| Formula | Symmetry | Case | measured | Theory | Work function [eV] |
|---|---|---|---|---|---|
| Y-Pt-In compound YPtIn | Pnma | (101) slab | - | r²SCAN | 4.12 |
| Ta-Mn-Fe compound TaMn₂Fe₆ | R3̄ | (022̄1) slab | - | r²SCAN | 4.19 |
| strontium calcium nickel oxide SrCaNi₂O₄ | I4/mmm | (112) slab | - | r²SCAN | 4.36 |
| Cr₃Co₂SiC | Fd3̄m | (100) slab | - | r²SCAN | 3.75 |
| silver arsenide AgAs₃ | I4̄2d | (100) slab | - | r2SCAN+rVV10 | 4.72 |
| ruthenium osmium oxide RuOs₂O₆ | Pbcn | (001) slab | - | r²SCAN | 4.95 |
| Hf2Ni9Sn | P-3m1 | (20-21) surface, no spin | - | GGA-PBEsol | 4.70 |
| SrRuO3 | Pnma | (100) surface | SrRuO3 (perovskite, Pnma): work function 5.2 eV | r²SCAN | 4.37 |